[r2SCAN+rVV10] α-quartz SiO2(0001) with 9.7 geminal silanols per nm², C atom (in C11H25HfN3; bonded to 3 H and N; 3.5 Å above the adsorbate-free surface's top heavy atom) of reacted HfCp(NMe2)3 (turned into C11H25HfN3 (with H2 from the slab, on O)), coverage 0.70 per nm² (remark: other products may be lower): C–H bond length = 1.09 Å, C–N bond length = 1.47 Å
[r2SCAN+rVV10] bare α-Al2O3(0001), C atom (bonded to H and 2 C, and to Al of the surface) of intact adsorbed thiophene, coverage 0.73 per nm²: C–H bond length = 1.09 Å, smallest bonded C–C distance = 1.39 Å, maximum bond distance r_max(C–C) = 1.43 Å, adsorbate–surface C–Al bond length = 2.26 Å, height z (z = 0 at the top heavy atom of the adsorbate-free surface) = 2.5 Å
[r2SCAN+rVV10] bare Ru(0001) slab, C atom (bonded to 2 H and 2 C; one of 2 alike) of intact adsorbed butanal, at a coverage of 0.99/nm²: C–H bond length = 1.10 Å, smallest bonded C–C distance = 1.51 Å, maximum bond distance r_max(C–C) = 1.52 Å, height z (z = 0 at the top heavy atom of the adsorbate-free surface) = 3.0 Å
[r2SCAN+rVV10] Si(100)-(2×1):H with H–Si–Si–H dimers, C atom (in C4H10AlO; bonded to 3 H and C; one of 2 alike) of the adsorbed product of the step Si-H* + AlMe2(OiPr) → Si-AlMe(OiPr)* + CH4, at a coverage of 0.85/nm² (remark: the product may have lower forms): C–H bond length = 1.09 Å, C-C bond distance = 1.52 Å, height z (z = 0 at the top heavy atom of the adsorbate-free surface) = 4.2 Å
[r2SCAN+rVV10] hydroxylated (1̄11) surface of monoclinic HfO₂ with 2.3 terminal and 2.3 bridging OH groups per nm², C atom (in CHF; bonded to H and F, and to O of the surface) of reacted CF2 (split into CHF (with H from the slab, on O) and F (on Hf)), at a coverage of 0.76/nm² (remark: other products may be lower): C–H bond length = 1.09 Å, C–F bond length = 1.31 Å, adsorbate–surface C–O bond length = 1.21 Å, height z (z = 0 at the top heavy atom of the adsorbate-free surface) = 0.7 Å